Calculated properties

strained hexagonal BN (ε = (+2, 0)%) with C impurities at (0,0), (1,1) and (2,1) on the boron sublattice and at (0,0), (1,0) and (2,0) on the nitrogen sublattice by ΔSCF with r2SCAN → triplet energy E$_T$ 2.13 eV